With DD-RSH-CAM with spin-orbit coupling, we obtain for Ag2CdGeS4 (I-42m) a computed band gap of 2.10 eV. Experimentally, Ag2CdGeS4 (orthorhombic) has a band gap of 2.32 eV.

Calculations on CoFeSiO₄ (Cc) with r2SCAN+U yield a magnetic moment of 0.00 μB/atom.

With r2SCAN+rVV10, we obtain for K₂NbVN₄ (potassium niobium vanadium nitride) (Pmma) a bulk modulus of 80 GPa.

With r²SCAN, we obtain for Hf₄Ta₂O₁₃ (hafnium tantalum oxide) (Ima2) a volume of 10.6 Å³/atom.

With r²SCAN, we obtain for KCl3 (Pm-3n) a formation energy of -0.91 eV/atom.

With r²SCAN, we obtain for Ti3Cu4Si4 (Immm) a formation energy of -0.46 eV/atom.

With r²SCAN, we obtain for SmCuO₃ (samarium copper oxide) (Pnma) a volume of 11.1 Å³/atom.

With r2SCAN, harmonic, we obtain for LuTaO₄ (lutetium tantalum oxide) (Pnna) a lowest optical phonon at Γ (negative if imaginary) by r2SCAN of 72 cm⁻¹, a highest phonon at Γ without the LO shift by r2SCAN of 830 cm⁻¹, a lowest phonon among the waves that double the cell (negative if imaginary) by r2SCAN of 42 cm⁻¹, a most imaginary phonon (negative, or 0 if there is none) by r2SCAN of 0 cm⁻¹, a top of the phonon spectrum by r2SCAN of 850 cm⁻¹ and a mean phonon frequency by r2SCAN of 363 cm⁻¹.